DFT results

Hf5C4O (R-3m), -1% uniaxial deformation along [11-20]
functional: hybrid DFT (HSE06)
calculated band gap Eg: 0.00 eV

Mn2Hf2CSi2 (I4/mmm), AFM, alternating (001) planes
functional: DFT (PBEsol)
unit-cell parameter a: 3.747 angstrom
unit-cell edge length c: 13.28 angstrom
density: 9.530 g cm⁻³
mean nearest-neighbour distance: 2.164 angstrom

VRuCoPd (Pmmm)
functional: DFT (r2SCAN)
polycrystalline transverse sound velocity: 3.755 km s⁻¹
Debye temperature ΘD from the average sound velocity: 532.5 K

PdTeO3 (P21/m), +2% biaxial strain in the (001) plane
functional: hybrid DFT (HSE06)
calculated band gap Eg: 2.24 eV

BaMg2Si2O7 (C2/c), (001) plane strained biaxially by +4.5%
functional: PET-MAD-S 1.6 (machine-learned potential)
strain energy Es: 10.73 meV/atom
half-trace of the in-plane stress tensor (compression negative): 1.986 GPa

Mg2Zn3Se2O3 (P1)
functional: hybrid DFT (HSE06)
electron effective mass m*: 0.20 mₑ

W3MoO12 (I4mm), +2.4% uniaxial deformation along [100]
functional: DFT (r2SCAN)
median ħω of optical transitions: 4.535 eV
strain energy Es: 11.71 meV/atom
uniaxial stress σ (positive in tension): 11.26 GPa

Lu2NBi (P4/nmm), under 2 GPa
functional: DFT (r2SCAN)
volume per atom: 21.3 Å³ per atom

C10H4Cl4N2O2 (C2/c)
functional: r2SCAN+D3(BJ)
remark: without LO-TO splitting
top zone-centre optical mode: 3179 1/cm

sulfur dioxide (Aea2), +1.6% uniaxial deformation along [100]
functional: TASK
median ħω of optical transitions: 11.05 eV

Ru8Ga (I4/mmm), keeping the Cu8Ga lattice
functional: hybrid DFT (HSE06)
density of states within about 0.2 eV of the Fermi energy: 0.498 states/eV per atom

Ta2CrGe3C6 (P3m1), keeping the Ta2TiGe3C6 lattice
functional: SCAN
magnetization M: 0.22 μ_B/atom